Relaxed structures from a DFT study of an O vacancy near the interface of orthorhombic Hf0.5Zr0.5O2(100) on amorphous Al2O3

They can include metastable forms and reference structures, such as a clean host or a free molecule. Learned potentials proposed many of the starting structures, and made any amorphous part.

A periodic cell (Al54Hf25O180Zr25, charge +2), relaxed in r2SCAN:
284
Lattice="11.3069 0 0 0.0483 11.343 0 0 0 24.4208" pbc="T T T"
O 7.098 3.946 0.036
O 6.174 1.581 0.076
O 3.607 8.177 0.115
O 7.514 8.689 0.107
O 4.477 10.762 0.086
O 1.374 3.389 0.179
O 4.682 4.474 0.218
O 8.61 6.109 0.151
O 10.069 10.075 0.367
O 8.968 2.16 0.498
O 11.115 6.445 0.514
O 1.794 10.97 0.536
Zr 6.414 11.082 0.923
Zr 1.898 1.626 1.145
Zr 8.852 4.241 1.14
Zr 4.129 6.377 1.052
Zr 11.089 8.32 1.225
Hf 1.06 5.057 1.421
Hf 9.862 0.603 1.543
Hf 5.525 3.029 1.45
Hf 7.536 7.205 1.495
Hf 3.238 9.724 1.459
O 3.777 1.804 1.806
O 8.158 10.928 1.964
O 10.635 4.029 2.074
O 1.535 8.584 2.07
O 5.915 6.162 2.226
O 9.43 7.909 2.418
O 0.398 1.123 2.504
O 2.782 5.628 2.534
O 5.077 10.202 2.468
O 7.294 3.401 2.556
O 6.06 1.201 2.69
O 3.85 7.989 2.738
O 1.618 3.381 2.784
O 8.356 5.661 2.789
O 10.57 10.25 2.851
O 0.361 6.39 3.108
O 7.082 8.525 3.11
O 2.631 10.929 3.128
O 9.379 1.745 3.218
O 4.862 3.922 3.217
Zr 4.34 0.632 3.71
Zr 8.789 9.65 3.693
Zr 11.13 2.882 3.775
Zr 2.1 7.418 3.785
Zr 6.573 5.121 3.854
Hf 7.542 1.835 4.059
Hf 3.056 4.076 4.105
Hf 9.862 6.366 4.064
Hf 5.312 8.646 4.082
Hf 0.79 10.887 4.093
O 3.155 2.009 4.629
O 7.702 11.106 4.627
O 9.982 4.332 4.661
O 5.417 6.602 4.7
O 0.933 8.85 4.66
O 0.133 1.268 5.141
O 2.395 5.815 5.141
O 9.201 8.09 5.101
O 4.672 10.38 5.128
O 6.925 3.523 5.191
O 5.782 1.296 5.358
O 1.286 3.547 5.402
O 8.069 5.831 5.38
O 3.536 8.117 5.4
O 10.346 10.365 5.429
O 8.825 2.013 5.834
O 4.327 4.282 5.845
O 11.104 6.558 5.825
O 6.607 8.839 5.812
O 2.065 11.066 5.851
Zr 1.931 1.778 6.392
Zr 8.738 4.081 6.393
Zr 4.21 6.354 6.404
Zr 10.993 8.627 6.393
Zr 6.499 10.893 6.37
Hf 9.967 0.606 6.716
Hf 5.486 2.865 6.723
Hf 0.952 5.14 6.711
Hf 7.76 7.42 6.705
Hf 3.242 9.687 6.742
O 3.773 1.708 7.298
O 10.571 3.978 7.301
O 6.067 6.263 7.263
O 1.517 8.569 7.324
O 8.31 10.796 7.315
O 2.716 5.644 7.733
O 0.437 1.102 7.761
O 7.252 3.408 7.781
O 9.514 7.948 7.797
O 5.041 10.182 7.809
O 6.144 1.142 8.015
O 1.595 3.369 8.031
O 8.454 5.668 7.986
O 3.876 7.946 8.042
O 10.648 10.188 8.039
O 9.383 1.759 8.486
O 4.891 3.972 8.482
O 0.364 6.285 8.476
O 7.156 8.492 8.473
O 2.672 10.797 8.521
Zr 4.379 0.577 9.017
Zr 11.077 2.869 9.032
Zr 6.623 5.154 8.984
Zr 2.091 7.394 9.023
Zr 8.836 9.716 9.079
Hf 3.076 3.998 9.304
Hf 0.8 10.829 9.302
Hf 7.577 1.872 9.395
Hf 9.868 6.409 9.351
Hf 5.372 8.589 9.393
O 5.34 6.52 9.845
O 3.188 1.967 9.93
O 10.043 4.395 9.986
O 0.957 8.83 9.987
O 7.724 11.191 9.967
O 2.425 5.707 10.259
O 0.154 1.195 10.354
O 6.945 3.593 10.389
O 8.017 5.908 10.534
O 9.306 8.119 10.502
O 4.726 10.335 10.509
O 10.3 10.43 10.629
O 5.74 1.335 10.688
O 1.287 3.477 10.677
O 3.509 8.053 10.757
O 6.772 8.892 10.997
O 8.867 2.085 11.136
O 4.311 4.208 11.217
O 11.163 6.654 11.211
O 2.094 10.943 11.234
Zr 1.891 1.599 11.512
Zr 8.613 4.202 11.648
Zr 4.146 6.21 11.569
Zr 11.06 8.778 11.698
Zr 6.531 10.871 11.697
Hf 0.88 5.092 11.821
Hf 7.866 7.439 11.949
Hf 9.995 0.69 12.096
Hf 3.43 9.608 12.096
Hf 5.4 2.729 12.162
O 5.817 6.912 12.398
O 10.486 4.252 12.623
O 2.34 6.133 12.745
O 8.456 10.698 12.665
O 3.433 2.003 12.778
O 0.406 1.683 12.962
O 7.097 3.424 12.968
O 1.495 8.694 13.031
O 8.311 5.759 13.071
O 5.25 9.79 13.14
O 11.051 10.494 13.085
O 6.078 0.935 13.205
O 9.891 8.128 13.36
O 1.406 3.956 13.781
O 7.485 8.263 13.808
O 2.929 10.652 13.84
O 9.415 2.082 13.857
Al 10.949 3.076 13.867
O 3.792 8.012 13.875
Al 5.712 7.835 13.965
Al 1.222 10.339 13.975
Al 2.958 3.044 14.089
O 4.493 3.868 14.11
Al 2.228 7.217 14.13
Al 8.696 9.591 14.079
Al 7.899 2.79 14.381
Al 7.821 5.88 14.764
O 6.019 6.136 14.827
Al 6.311 0.348 14.862
Al 4.194 9.774 14.915
Al 10.402 7.714 15.071
Al 4.57 5.199 15.235
O 7.749 10.613 15.236
O 2.768 5.691 15.34
O 8.169 4.234 15.386
O 0.939 7.68 15.416
O 6.945 1.855 15.484
O 5.534 8.641 15.518
O 10.907 3.9 15.571
O 9.969 9.372 15.573
O 0.867 11.155 15.569
O 2.235 2.654 15.685
Al 1.346 4.363 15.69
O 9.128 6.69 15.762
O 4.93 11.254 15.758
O 3.086 9.615 16.315
Al 1.685 1.149 16.455
Al 9.421 4.057 16.635
Al 11.12 10.222 16.651
Al 2.047 8.396 16.933
Al 8.344 10.327 16.894
O 4.532 4.907 16.985
Al 6.225 8.187 17.041
Al 7.356 1.985 17.174
O 9.108 2.387 17.198
O 1.311 5.019 17.381
O 6.754 6.483 17.412
O 7.935 8.686 17.402
Al 4.28 10.858 17.421
O 9.879 11.061 17.505
O 7.354 0.287 17.71
O 2.759 0.553 17.697
O 0.517 1.533 17.711
Al 3.029 5.574 17.653
Al 8.619 6.912 17.766
O 3.068 7.297 17.782
O 0.703 9.2 17.783
O 6.504 3.23 17.894
Al 6.059 4.879 17.909
O 5.244 9.348 17.909
O 9.027 5.086 18.005
Al 10.154 1.346 18.17
O 10.412 7.123 18.259
Al 0.271 5.801 18.647
O 5.043 0.257 18.904
Al 1.676 1.064 19.141
Al 0.058 8.332 19.32
Al 6.9 0.072 19.413
O 3.169 5.332 19.43
O 1.245 6.994 19.501
Al 4.974 9.208 19.616
O 5.911 4.953 19.661
O 8.013 6.817 19.715
O 10.171 2.087 19.775
O 1.683 2.809 19.764
O 10.864 4.7 19.813
Al 3.072 7.235 19.847
O 3.204 9.171 19.843
O 4.999 7.469 19.879
O 0.539 11.191 19.924
Al 9.052 5.103 19.994
O 8.707 0.135 20.102
O 9.836 8.899 20.117
O 6.752 1.607 20.312
O 4.455 2.816 20.298
O 8.122 3.662 20.313
Al 3.053 3.839 20.316
O 6.397 9.999 20.317
O 2.813 0.507 20.413
Al 4.508 1.055 20.385
Al 0.081 3.154 20.435
Al 6.328 6.469 20.356
Al 6.268 3.374 20.451
Al 8.557 1.923 20.649
Al 10.238 10.601 20.642
Al 2.061 10.24 20.738
O 0.826 8.944 20.965
Al 8.919 7.704 21.159
O 9.31 5.983 21.577
O 3.033 7.17 21.826
O 5.015 0.284 21.936
O 2.494 4.274 21.975
O 7.733 8.721 22.027
O 0.196 2.716 22.134
O 6.435 6.257 22.085
Al 6.344 10.282 22.076
O 6.204 3.52 22.263
O 8.705 2.047 22.411
O 0.459 6.351 22.437
Al 0.273 8.113 22.408
O 2.78 10.114 22.408
O 10.32 10.575 22.395
O 5.291 8.895 22.545
Al 2.115 5.894 22.663
Al 3.588 8.568 22.815
Al 1.765 2.957 22.94
O 9.861 7.996 22.881
Al 3.667 0.146 23.091
Al 6.583 7.784 23.116
Al 10.055 5.987 23.299
O 2.723 1.583 23.382
Al 10.157 2.446 23.43
Al 7.247 2.484 23.374
Al 6.042 4.978 23.401
Al 8.845 9.592 23.401
O 7.432 10.874 23.375
O 10.029 4.208 23.773
O 0.817 8.93 23.831
Al 0.251 10.676 23.816
O 11.138 1.089 24.243
O 5.905 6.683 24.332
O 2.399 5.829 24.388

A periodic cell (Al54Hf25O180Zr25, charge +2), relaxed in r2SCAN:
284
Lattice="11.3069 0 0 0.0483 11.343 0 0 0 24.4208" pbc="T T T"
O 6.185 1.587 0.101
O 7.097 3.968 0.071
O 3.612 8.183 0.108
O 7.495 8.7 0.094
O 4.482 10.755 0.078
O 1.399 3.399 0.195
O 4.674 4.483 0.225
O 8.617 6.124 0.17
O 10.061 10.085 0.361
O 8.924 2.171 0.467
O 11.12 6.463 0.52
O 1.803 10.984 0.512
Zr 6.409 11.094 0.935
Zr 4.134 6.39 1.047
Zr 1.911 1.631 1.153
Zr 8.851 4.265 1.159
Zr 11.091 8.341 1.226
Hf 1.071 5.075 1.423
Hf 9.858 0.626 1.541
Hf 5.53 3.048 1.459
Hf 7.534 7.233 1.492
Hf 3.244 9.739 1.456
O 3.786 1.827 1.808
O 8.16 10.948 1.95
O 10.645 4.047 2.064
O 1.541 8.611 2.061
O 5.91 6.2 2.227
O 9.431 7.938 2.405
O 0.4 1.156 2.499
O 2.788 5.662 2.541
O 5.077 10.232 2.468
O 7.297 3.433 2.567
O 6.065 1.228 2.697
O 3.853 8.022 2.737
O 1.624 3.418 2.797
O 8.356 5.693 2.79
O 10.574 10.285 2.836
O 0.371 6.425 3.101
O 7.085 8.559 3.1
O 2.634 10.98 3.099
O 9.38 1.785 3.195
O 4.864 3.957 3.22
Zr 4.343 0.675 3.71
Zr 8.79 9.689 3.689
Zr 11.133 2.923 3.775
Zr 2.108 7.455 3.783
Zr 6.573 5.163 3.855
Hf 7.546 1.881 4.06
Hf 3.059 4.123 4.112
Hf 9.87 6.412 4.054
Hf 5.317 8.691 4.078
Hf 0.797 10.935 4.078
O 3.169 2.062 4.623
O 9.982 4.378 4.643
O 0.951 8.897 4.636
O 7.708 11.154 4.605
O 5.428 6.649 4.706
O 0.147 1.316 5.125
O 9.213 8.136 5.072
O 4.68 10.431 5.12
O 6.926 3.575 5.187
O 2.408 5.871 5.168
O 5.793 1.352 5.358
O 1.294 3.602 5.41
O 8.074 5.883 5.368
O 3.557 8.167 5.4
O 10.368 10.412 5.408
O 8.849 2.075 5.801
O 11.125 6.606 5.807
O 6.617 8.9 5.792
O 2.082 11.117 5.826
O 4.327 4.347 5.853
Zr 1.952 1.833 6.388
Zr 8.75 4.134 6.375
Zr 4.22 6.417 6.414
Zr 11.032 8.675 6.37
Zr 6.51 10.953 6.366
Hf 9.99 0.665 6.689
Hf 5.481 2.928 6.723
Hf 0.985 5.211 6.726
Hf 7.756 7.481 6.676
Hf 3.263 9.751 6.737
O 3.791 1.757 7.278
O 10.59 4.079 7.288
O 6.066 6.342 7.261
O 1.555 8.612 7.298
O 8.332 10.867 7.261
O 0.459 1.171 7.733
O 7.249 3.471 7.747
O 9.517 8.008 7.713
O 2.753 5.715 7.813
O 5.063 10.249 7.806
O 6.155 1.207 8.006
O 1.636 3.452 8.038
O 8.441 5.716 7.954
O 10.678 10.251 8.009
O 3.9 8.023 8.071
O 9.407 1.859 8.428
O 4.891 4.048 8.504
O 0.402 6.359 8.466
O 7.162 8.571 8.468
O 2.702 10.882 8.482
Zr 4.394 0.663 9.015
Zr 11.105 2.963 9.003
Zr 6.637 5.228 8.975
Zr 8.889 9.755 9.02
Zr 2.118 7.457 9.052
Hf 7.602 1.971 9.335
Hf 9.85 6.49 9.283
Hf 0.839 10.905 9.279
Hf 3.075 4.127 9.37
Hf 5.387 8.672 9.409
O 3.268 2.102 9.922
O 5.382 6.594 9.866
O 0.992 8.898 9.913
O 7.793 11.27 9.886
O 10.095 4.47 10.005
O 0.165 1.294 10.286
O 7.025 3.687 10.318
O 9.279 8.202 10.322
O 2.426 5.839 10.478
O 8.059 6.001 10.528
O 4.787 10.435 10.51
O 5.813 1.441 10.674
O 1.31 3.569 10.655
O 10.406 10.473 10.652
O 3.605 8.145 10.812
O 8.909 2.149 11.068
O 10.999 6.718 11.079
O 6.799 8.974 11.086
O 2.14 11.127 11.09
O 4.358 4.261 11.299
Zr 1.898 1.746 11.471
Zr 8.598 4.247 11.599
Zr 4.269 6.292 11.601
Zr 6.668 10.955 11.558
Zr 11.082 8.754 11.657
Hf 0.631 5.169 11.838
Hf 10.079 0.797 11.963
Hf 7.927 7.49 12.011
Hf 3.337 9.773 12.052
Hf 5.319 2.704 12.243
O 5.985 6.865 12.394
O 10.426 4.106 12.63
O 8.495 10.984 12.565
O 1.599 8.875 12.662
O 3.438 1.868 12.795
O 0.436 1.619 12.89
O 7.111 3.304 12.946
O 9.48 8.47 12.932
O 8.369 5.715 13.078
O 5.93 0.733 13.155
O 1.057 6.337 13.281
O 10.996 10.44 13.303
O 4.918 9.273 13.355
O 3.852 6.642 13.742
O 9.496 1.925 13.836
O 1.438 3.765 13.801
Al 11.002 2.968 13.87
Al 9.314 10.042 13.862
Al 5.62 7.575 14.029
O 2.891 10.575 13.966
O 7.405 8.02 14.133
Al 2.916 2.828 14.171
O 4.42 3.705 14.171
Al 1.253 9.931 14.19
Al 7.994 2.652 14.308
Al 2.189 6.863 14.405
Al 7.782 5.587 14.738
Al 6.41 0.263 14.769
O 6.06 5.874 14.857
Al 4.186 9.801 15.023
Al 4.45 5.197 15.104
O 7.947 10.623 15.065
O 1.66 8.318 15.27
O 6.988 1.765 15.398
O 8.274 4.015 15.379
Al 8.569 8.093 15.435
O 9.956 9.184 15.451
O 10.894 3.671 15.603
O 2.541 5.488 15.551
O 5.075 8.242 15.607
O 2.166 2.464 15.748
O 0.821 10.966 15.68
Al 1.28 4.142 15.789
O 5.144 11.138 15.786
O 8.8 6.476 15.945
Al 1.595 0.972 16.54
O 3.233 9.879 16.569
Al 11.036 9.97 16.64
Al 9.461 3.816 16.696
Al 8.239 10.409 16.819
O 4.449 4.932 16.914
Al 2.21 8.582 16.989
O 7.775 8.681 16.965
Al 7.315 1.962 17.108
Al 6.012 8.046 17.076
O 9.072 2.188 17.296
O 1.197 4.873 17.478
O 9.81 10.863 17.477
Al 4.349 10.954 17.486
Al 2.916 5.554 17.574
O 6.66 6.438 17.58
O 7.245 0.265 17.665
O 2.803 0.679 17.781
O 0.42 1.378 17.79
O 6.442 3.207 17.782
Al 8.57 6.568 17.833
O 3.056 7.292 17.773
O 0.699 9.092 17.813
Al 5.898 4.812 17.908
O 5.357 9.381 17.973
O 9.1 4.862 18.067
O 10.317 7.033 18.313
Al 10.063 1.106 18.355
Al 0.21 5.734 18.686
O 5.055 0.303 18.968
Al 1.65 1.076 19.167
Al 11.331 8.254 19.315
Al 6.876 0.096 19.4
O 3.169 5.316 19.375
O 1.219 6.936 19.502
O 5.857 4.86 19.678
O 8.028 6.71 19.728
Al 5.006 9.179 19.661
O 10.196 2.143 19.825
O 1.692 2.812 19.78
Al 3.06 7.196 19.804
O 3.218 9.154 19.837
O 8.834 0.188 19.884
O 5.009 7.436 19.867
O 0.517 11.167 19.939
O 10.871 4.725 19.966
Al 9.078 5.055 20.117
O 9.803 8.865 20.118
O 6.818 1.588 20.344
Al 3.065 3.848 20.302
Al 6.31 6.387 20.33
O 6.435 10.023 20.335
Al 4.437 1.042 20.433
O 4.449 2.791 20.364
O 8.088 3.668 20.38
O 2.765 0.49 20.456
Al 0.114 3.162 20.483
Al 6.259 3.332 20.54
Al 10.257 10.55 20.639
Al 8.595 1.956 20.653
Al 2.046 10.206 20.73
O 0.797 8.918 20.953
Al 8.913 7.677 21.186
O 9.273 5.976 21.661
O 3.025 7.163 21.809
O 4.986 0.272 21.95
O 2.512 4.287 21.969
O 7.723 8.692 22.025
O 6.403 6.225 22.07
Al 6.319 10.297 22.093
O 0.234 2.72 22.175
O 6.224 3.475 22.329
O 8.745 2.028 22.411
Al 0.27 8.107 22.417
O 2.764 10.091 22.403
O 10.283 10.582 22.386
O 0.453 6.351 22.451
O 5.279 8.885 22.511
Al 2.112 5.897 22.657
Al 3.579 8.552 22.803
O 9.862 8.008 22.892
Al 1.804 2.976 22.958
Al 3.633 0.127 23.103
Al 6.566 7.767 23.092
Al 10.062 5.995 23.34
O 2.74 1.591 23.396
Al 7.327 2.47 23.45
Al 10.181 2.459 23.432
Al 6.037 4.961 23.411
Al 8.831 9.591 23.403
O 7.43 10.881 23.361
O 10.034 4.213 23.793
O 0.81 8.946 23.826
Al 0.234 10.687 23.811
O 11.126 1.097 24.255
O 5.908 6.679 24.323
O 2.4 5.841 24.385

A periodic cell (Al54Hf25O180Zr25), relaxed in r2SCAN:
284
Lattice="11.3069 0 0 0.0483 11.343 0 0 0 24.4208" pbc="T T T"
O 7.111 3.949 0.008
O 6.194 1.589 0.072
O 3.62 8.182 0.108
O 7.509 8.701 0.121
O 4.482 10.784 0.089
O 1.381 3.4 0.161
O 4.694 4.477 0.219
O 8.616 6.117 0.155
O 10.082 10.077 0.381
O 9.021 2.178 0.528
O 11.128 6.444 0.519
O 1.805 10.975 0.534
Zr 6.434 11.083 0.914
Zr 4.141 6.385 1.047
Zr 1.914 1.64 1.127
Zr 8.865 4.245 1.135
Zr 11.106 8.317 1.221
Hf 5.544 3.035 1.449
Hf 1.075 5.062 1.414
Hf 9.885 0.608 1.544
Hf 7.55 7.21 1.499
Hf 3.256 9.731 1.452
O 3.791 1.818 1.798
O 8.172 10.944 1.964
O 10.65 4.045 2.075
O 1.556 8.585 2.062
O 5.933 6.16 2.225
O 9.447 7.915 2.414
O 0.422 1.132 2.495
O 7.313 3.406 2.547
O 2.801 5.633 2.526
O 5.099 10.205 2.461
O 6.073 1.213 2.693
O 3.875 7.993 2.73
O 1.636 3.391 2.78
O 8.373 5.667 2.799
O 10.588 10.259 2.859
O 0.382 6.398 3.107
O 7.103 8.532 3.111
O 2.655 10.932 3.123
O 9.403 1.749 3.227
O 4.883 3.93 3.215
Zr 4.361 0.638 3.712
Zr 8.812 9.653 3.701
Zr 11.151 2.89 3.777
Zr 2.122 7.426 3.785
Zr 6.596 5.125 3.861
Hf 7.564 1.838 4.064
Hf 3.077 4.084 4.107
Hf 9.887 6.365 4.071
Hf 5.334 8.655 4.082
Hf 0.814 10.895 4.094
O 3.181 2.018 4.621
O 0.955 8.858 4.649
O 7.723 11.112 4.624
O 10.006 4.334 4.663
O 5.453 6.613 4.699
O 0.158 1.276 5.133
O 2.423 5.822 5.134
O 9.225 8.093 5.093
O 4.699 10.39 5.121
O 6.95 3.527 5.185
O 5.81 1.303 5.369
O 1.317 3.553 5.407
O 8.104 5.83 5.398
O 3.566 8.126 5.383
O 10.372 10.37 5.432
O 8.848 2.019 5.835
O 4.357 4.288 5.842
O 11.136 6.561 5.82
O 6.632 8.846 5.813
O 2.097 11.078 5.838
Zr 1.964 1.787 6.402
Zr 8.759 4.08 6.418
Zr 4.244 6.364 6.41
Zr 11.018 8.629 6.401
Zr 6.522 10.903 6.386
Hf 9.994 0.614 6.719
Hf 5.511 2.876 6.741
Hf 0.978 5.145 6.725
Hf 7.777 7.422 6.721
Hf 3.274 9.697 6.737
O 3.802 1.715 7.295
O 10.595 3.983 7.302
O 6.097 6.253 7.264
O 1.553 8.572 7.296
O 8.332 10.817 7.312
O 0.469 1.107 7.741
O 2.747 5.657 7.725
O 7.276 3.409 7.776
O 9.54 7.945 7.774
O 5.065 10.2 7.801
O 6.164 1.151 8.038
O 1.627 3.386 8.05
O 8.458 5.676 8.033
O 3.922 7.954 8.007
O 10.669 10.2 8.034
O 9.414 1.758 8.491
O 4.915 3.982 8.494
O 0.389 6.282 8.474
O 7.186 8.516 8.47
O 2.702 10.803 8.502
Zr 6.641 5.154 9.037
Zr 2.138 7.394 9.015
Zr 4.403 0.591 9.051
Zr 11.125 2.86 9.052
Zr 8.87 9.72 9.084
Hf 0.84 10.823 9.3
Hf 7.617 1.851 9.416
Hf 3.108 4.014 9.356
Hf 9.901 6.389 9.373
Hf 5.399 8.605 9.394
O 5.402 6.554 9.838
O 3.203 1.976 9.934
O 0.946 8.81 9.924
O 10.065 4.355 9.988
O 7.729 11.175 9.98
O 0.205 1.193 10.314
O 2.453 5.736 10.258
O 7.027 3.578 10.375
O 9.318 8.118 10.432
O 4.772 10.347 10.505
O 8.091 5.872 10.644
O 10.323 10.441 10.643
O 5.748 1.362 10.723
O 1.324 3.481 10.719
O 3.557 8.079 10.666
O 6.79 8.898 11.035
O 8.898 2.023 11.179
O 4.377 4.252 11.208
O 11.123 6.6 11.223
O 2.133 10.931 11.182
Zr 1.885 1.565 11.542
Zr 4.16 6.29 11.62
Zr 8.673 4.128 11.679
Zr 11.086 8.768 11.679
Zr 6.544 10.894 11.738
Hf 0.861 5.064 11.891
Hf 7.904 7.472 11.97
Hf 3.422 9.586 12.096
Hf 10.013 0.597 12.198
Hf 5.363 2.774 12.209
O 5.987 6.769 12.365
O 10.497 4.104 12.629
O 2.393 5.965 12.741
O 8.472 10.666 12.726
O 3.442 2.001 12.751
O 1.558 8.533 12.767
O 0.393 1.637 12.959
O 7.104 3.519 12.998
O 11.158 10.366 13.117
O 6.173 1.017 13.22
O 9.725 8.12 13.186
O 5.21 9.909 13.177
O 8.587 5.805 13.302
O 3.901 7.748 13.398
O 7.393 8.261 13.826
O 9.395 2.011 13.897
O 1.363 3.91 13.908
Al 5.67 7.771 13.913
O 2.862 10.429 13.899
Al 10.968 2.976 13.955
Al 2.249 7.236 14.008
O 4.402 3.84 14.116
Al 2.892 2.927 14.178
Al 8.673 9.505 14.168
Al 1.197 9.911 14.222
Al 10.041 6.669 14.298
Al 7.873 2.739 14.381
Al 7.624 5.748 14.846
O 5.892 6.085 14.791
Al 6.329 0.382 14.863
Al 4.217 9.961 15.004
Al 4.427 5.194 15.199
O 7.614 10.556 15.233
O 2.723 5.89 15.306
O 1.527 8.363 15.254
Al 0.886 5.058 15.365
O 6.949 1.851 15.53
O 2.36 2.113 15.535
O 8.05 4.146 15.454
O 5.288 8.543 15.474
O 10.774 3.875 15.576
O 9.761 9.435 15.61
O 8.914 6.624 15.734
O 0.801 10.984 15.66
O 4.93 0.032 15.8
Al 1.673 0.929 16.508
O 3.219 9.887 16.5
Al 9.346 4.005 16.67
Al 11.01 10.048 16.657
Al 8.375 10.257 16.828
O 4.406 4.888 16.942
Al 2.176 8.605 16.93
Al 6.136 8.177 16.997
Al 7.317 1.957 17.226
O 1.147 5.246 17.202
O 9.069 2.35 17.268
O 6.642 6.451 17.372
O 7.845 8.639 17.365
Al 2.895 5.649 17.52
Al 4.317 10.973 17.485
Al 8.581 6.917 17.635
O 9.872 10.971 17.617
O 7.37 0.248 17.724
O 0.509 1.478 17.744
O 3.065 7.369 17.774
O 0.718 9.166 17.816
O 2.776 0.601 17.854
O 6.438 3.215 17.934
Al 5.927 4.861 17.888
O 5.295 9.401 17.913
O 8.973 5.098 17.992
Al 10.154 1.284 18.177
O 10.321 7.156 18.284
Al 0.192 5.85 18.597
O 5.076 0.292 18.961
Al 1.66 1.09 19.184
O 3.086 5.335 19.316
Al 0.04 8.337 19.313
Al 6.921 0.057 19.429
O 1.2 6.985 19.5
Al 4.975 9.21 19.6
O 5.84 4.96 19.65
O 7.956 6.817 19.723
O 10.154 2.074 19.784
O 1.653 2.836 19.774
O 10.827 4.71 19.764
Al 3.037 7.247 19.773
O 3.203 9.199 19.842
O 4.963 7.473 19.864
Al 9.014 5.137 19.95
O 0.54 11.206 19.995
O 9.832 8.908 20.15
O 8.687 0.13 20.177
O 6.761 1.619 20.322
O 4.431 2.833 20.288
O 8.104 3.685 20.308
Al 3.032 3.871 20.258
Al 6.289 6.469 20.338
O 6.391 9.989 20.334
Al 4.489 1.077 20.415
Al 0.045 3.178 20.415
Al 6.252 3.378 20.399
O 2.797 0.544 20.501
Al 8.55 1.939 20.654
Al 2.053 10.253 20.748
Al 10.233 10.608 20.661
O 0.832 8.939 20.972
Al 8.889 7.702 21.126
O 9.308 5.996 21.56
O 3.032 7.171 21.81
O 2.502 4.289 21.949
O 5.028 0.303 21.957
O 7.74 8.72 22.044
O 0.184 2.745 22.124
O 6.406 6.267 22.076
Al 6.345 10.289 22.081
O 6.173 3.535 22.235
O 8.693 2.072 22.424
O 0.457 6.353 22.442
Al 0.264 8.115 22.404
O 2.783 10.108 22.42
O 10.314 10.56 22.417
Al 2.118 5.901 22.646
O 5.294 8.903 22.559
Al 3.589 8.56 22.798
Al 1.767 2.968 22.91
O 9.862 7.985 22.913
Al 3.66 0.15 23.085
Al 6.582 7.788 23.115
Al 7.204 2.504 23.323
Al 10.051 6.001 23.284
O 2.724 1.595 23.384
Al 10.159 2.46 23.431
Al 6.037 4.985 23.385
Al 8.857 9.585 23.403
O 7.44 10.873 23.381
O 10.03 4.224 23.769
O 0.822 8.928 23.83
Al 0.258 10.674 23.816
O 11.151 1.09 24.227
O 5.918 6.684 24.334
O 2.415 5.836 24.377
